Calculated properties

rutile WO2 (P42/mnm), -1% biaxial strain in the (110) plane by optB88-vdW => theoretical electronic band gap 0.00 eV
ErScC4 (#47) by PET-OMat-S (machine-learned potential) => enthalpy of formation 0.08 eV/atom
Cd3Sb2 (#224) by PET-OMat-S (machine-learned potential) => cell volume per atom 32.3 Å^3/atom
Ni2AlAs (#31) by PBE => cell volume per atom 13.6 Å^3/atom
ZrSiC2 (#186), -2% biaxial strain in the (10-10) plane by PET-OMat-S (machine-learned potential) => cell volume per atom 13.3 Å^3/atom
CaZrPd6Si4 (#191) by PBE (remark: doubtful) => density of states N(E) averaged over approximately EF ± 0.4 eV 0.810 states/eV per atom
B2NSb (#187) by LDA => cell volume per atom 14.7 Å^3/atom
rock-salt rubidium hydride (#225), +1.5% biaxial strain in the (001) plane by vdW-DF-cx => hole effective mass (harmonic mean over directions) 0.934 m₀, strain energy per atom 1.098 meV/atom, average in-plane normal stress (+ tensile, − compressive) 0.409 GPa
Ta5W2C7 (#166), at 10 GPa by PBE => density of states N(E) averaged over approximately EF ± 0.4 eV 0.356 states/eV per atom
Al4Se3S (#156) by PBE+D3(BJ) => elastic stiffness coefficient c13 9.64 GPa, elastic stiffness coefficient c33 35.66 GPa, elastic stiffness coefficient c44 8.93 GPa
Mo3WS8 (#25), +1.6% biaxial strain in the (010) plane by GLLB-SC => electron band mass 0.62 m₀
calcite-type indium borate by PBEsol => static dielectric constant 10.1
SiGe3O8 (#65) by rigid-ion Morse (force field) => cell volume per atom 9.1 Å^3/atom
BiSbSe3 (#62), -1% uniaxial strain along [010] by PBE+D3(BJ) => cell volume per atom 26.8 Å^3/atom
Na2CdSn (P63/mmc) by BLYP => frequency of the lowest Γ-point optical mode (negative values denote imaginary frequencies) 31.73 1/cm
MoSeTe, sheet by rSCAN => hole effective mass (harmonic mean over directions) 0.753 m₀